With r²SCAN+D3(BJ), we obtain for PtZrS₄ in P2/m, monoclinic (+1.5% equibiaxial strain in (100)) an average electron effective mass of 0.46 m₀.
Calculations on VIr₃O₈ in Cmmm, orthorhombic (lattice parameters set to Nb₃VO₈ values) with vdW-DF-C09 yield a DOS within ~0.4 eV of E_F of 0.540 states/eV per atom, a spin polarization around the Fermi energy of 17.32 % and a largest local spin magnetic moment μ_spin of 0.500 μB.
Calculations on ordered Sn₀.₅Ge₀.₅S in Pmc2₁, orthorhombic with SCAN yield a calculated lowest direct bandgap of 1.372 eV.
Calculations on AlGa₂Sc₃N₆ in Cm, monoclinic (P = 8 GPa) with PBE yield a hole eff. mass (directional harmonic avg.) of 0.583 m₀.